{"formula": "Mn2CoGe", "sg": "F-43m", "case": "aluminum-for-germanium substitution, substitution level 1/8", "xc": "r²SCAN", "remark": "doubtful: a reported test of magnetic order or of stability may not show what is said of it", "net spin moment of the cell [μB]": 70.9, "largest spin moment on one atom [μB]": 3.786}